First-principles data

ωB97X-D3(BJ) gives gaseous IrBr3⁺ (quartet, cation of: iridium tribromide) (remark: a ground state's spin is unsure) a minimum Ir–Br distance between central atom and ligand of 2.240 Å, a longest centre–ligand distance r_max(Ir–Br) of 2.275 Å, a Br-Ir-Br bond angle (min.) of 107 ° and a largest Br–Ir–Br bond angle of 146 °.